Crystal  Symmetry  Case  Method  Mean E_surf [J/m²]  Azimuthally averaged mean surface stress (tensile > 0) [N/m]
(1 0 1) orthorhombic CaCuRhO4 surface  No. 74  outermost layer Cu, subsurface Ca and, on the other side, outermost layer Ca, subsurface O  r²SCAN  1.04  0.7
Fe8N  I4/mmm  (001) surface, ending in half a plane of Fe over 2 Fe and, on the other side, ending in half a plane of Fe over Fe4N  r²SCAN  2.38  2.4